r2SCAN+rVV10 gives anatase TiO2 with 1 In for Ti and 1 interstitial H in 8 formula units (lowest arrangement found, stress-free, space group Cm) (remark: not checked against measurements) a mean bond distance around Ti of 1.942 Å, an effective number of nearest neighbors around Ti of 5.7, a mean bond distance around In of 2.117 Å, an effective number of nearest neighbors around In of 5.7, a mean bond distance around H of 0.979 Å and an effective number of nearest neighbors around H of 1. r2SCAN+rVV10 gives TiO2 in the rutile structure ((111) film clamped to the lattice of MoO2, space group C2/c) (remark: not checked against measurements) a mean bond distance around Ti of 1.939 Å, a shortest nearest-neighbour bond length at Ti sites of 1.828 Å, an effective number of nearest neighbors around Ti of 5.4, a largest deviation of Ti from its ideal lattice site of 0.24 Å and a largest deviation of O from its ideal lattice site of 0.05 Å. r2SCAN+rVV10 gives anatase TiO2 co-doped with 2 Ta on Ti and 2 N on O sites per 8 formula units (lowest arrangement found, stress-free, space group P2221) (remark: not checked against measurements) a mean bond distance around Ti of 1.956 Å, an effective number of nearest neighbors around Ti of 5.9, a mean bond distance around Ta of 1.996 Å and an effective number of nearest neighbors around Ta of 5.9. r2SCAN+rVV10 gives anatase TiO2 co-doped with 2 Y on Ti and 2 F on O sites per 8 formula units (lowest arrangement found, stress-free, space group P-1) (remark: not checked against measurements; the anatase cell is partly reconstructed) a mean bond distance around Ti of 1.903 Å, an effective number of nearest neighbors around Ti of 5.3, a mean bond distance around Y of 2.313 Å and an effective number of nearest neighbors around Y of 6.7. r2SCAN+rVV10 predicts that TiO2 (anatase) ((001) film at +3% biaxial strain, space group P41212) (remark: not checked against measurements) has a mean bond distance around Ti of 1.961 Å, a shortest nearest-neighbour bond length at Ti sites of 1.919 Å, an effective number of nearest neighbors around Ti of 5.9, a largest deviation of Ti from its ideal lattice site of 0.10 Å and a largest deviation of O from its ideal lattice site of 0.05 Å. r2SCAN+rVV10 predicts that Ce-substituted rutile TiO2 (3 Ce_Ti per 8-f.u. cell) (one quasi-random cell, stress-free, space group C2) (remark: not checked against measurements) has a mean bond distance around Ti of 1.932 Å, a shortest nearest-neighbour bond length at Ti sites of 1.807 Å, an effective number of nearest neighbors around Ti of 5.1, a largest deviation of Ti from its ideal lattice site of 0.42 Å, a mean bond distance around Ce of 2.226 Å and a shortest nearest-neighbour bond length at Ce sites of 2.150 Å. r2SCAN+rVV10 gives anatase TiO2:Sc,Li (1 Sc replacing Ti, 1 interstitial Li, 8-formula-unit cell) (lowest arrangement found, stress-free, space group P1) (remark: not checked against measurements) a mean bond distance around Ti of 1.949 Å, an effective number of nearest neighbors around Ti of 5.9, a mean bond distance around Sc of 2.065 Å, an effective number of nearest neighbors around Sc of 5.9, a mean bond distance around Li of 1.958 Å and an effective number of nearest neighbors around Li of 4.7. r2SCAN+rVV10 predicts that rutile TiO2 ((101) film clamped to the lattice of IrO2, space group P21/c) (remark: not checked against measurements) has a mean bond distance around Ti of 1.949 Å, a shortest nearest-neighbour bond length at Ti sites of 1.942 Å, an effective number of nearest neighbors around Ti of 6, a largest deviation of Ti from its ideal lattice site of 0.00 Å and a largest deviation of O from its ideal lattice site of 0.06 Å.